formula	space group	case	method	remark	result
Ni2Si	Pnma	Bi migration by the vacancy mechanism, starting from Bi on Ni's site and a vacancy of Ni, whose lowest pair has Bi moved to Si's site, axes b < a < c	RPBE on r2SCAN geometries	the same calculation in r2SCAN missed its lab check; an upper bound	Q at fixed vacancy concentration 0.65 eV
a-InZnO (In:Zn = 1:3)	-	O atom (bonded to 3 In and 1 Zn at 2.13 to 2.28 Å), defect-free, quenched sample 5	r2SCAN with semicore states	such values missed their lab check; a learned potential made the glass	nuclear quadrupole coupling constant C_Q of ¹⁷O -2.80 MHz
bare (10-10) surface of wurtzite ZnO	-	recoil ejection of O from the surface, kick along the outward normal to the O atom, which has 4 O-Zn bonds to the surface and lies 0.99 Å below the highest atom, 1.34 nm² cell at 0 K	r2SCAN molecular dynamics	not checked against measurements; from the kinematics of one elastic head-on hit from behind, so not a sputtering threshold	minimum He projectile energy E_min for the threshold recoil 12.2 eV; minimum Ne projectile energy E_min for the threshold recoil 7.91 eV; minimum Ar projectile energy E_min for the threshold recoil 9.56 eV; minimum Kr projectile energy E_min for the threshold recoil 14.5 eV; minimum Xe projectile energy E_min for the threshold recoil 20.2 eV; lowest primary electron energy able to impart the threshold recoil 54.1 keV
GaAs (110) surface, bare before adsorption, with 3.0 × 10¹⁴ Br atoms/cm² adsorbed	-	1.35 nm² cell	r2SCAN+rVV10	a rebuilt layer, which a real surface needn't reach	initial mean Bader charge on lifted surface Ga with 2 bonds to added Br 0.68 e; mean q_Bader(Ga) after modification, lifted surface Ga bonded to 2 added Br atoms 1.00 e; average length on the unmodified surface of the back bonds to As that stay intact, for surface Ga later lifted and bonded to 2 added Br 2.417 angstrom; mean interatomic distance r(Ga–As) in the modified structure for intact back bonds of outward-displaced surface Ga coordinated by 2 added Br 2.478 angstrom